Simulation summary

We ran HSE06 hybrid DFT on hexagonal Ca-Pt compound CaPt2(10-10) [P6_3/mmc, hexagonal] (9.3 Å thick) and found that its density of states N(E) averaged over approximately E_F ± 0.2 eV is 0.536 states/eV per atom. When a free-standing 2D crystal of trigonal Li2ThBr6 (lithium thorium bromide) [P-31m, trigonal] (1 monolayer) is calculated with rVV10, the E_vac − E_CBM is 3.62 eV.